When Tm on the In site (Tm_In) in monoclinic Na3Tm2InSe6 [C2/m] (under the most favorable growth conditions for the defect) is calculated with r²SCAN+rVV10 with HSE06 band edges (remark: Its formation energy is below zero at every Fermi level, so either the crystal takes up this defect in bulk, or a competing phase that would limit it isn't listed), the formation energy for EF in the middle of the band gap is -0.20 eV.